Cs$_{3}$Bi$_{2}$Br$_{9}$ perovskite, under uniaxial strain of +4.5% in the [1$\bar{1}$00] direction / GGA-PBEsol / m$_{h}$* (harmonic average over directions): 1.053 mₑ / E(ε) − E(0): 2.846 meV per atom / uniaxial stress (tension positive): 0.508 GPa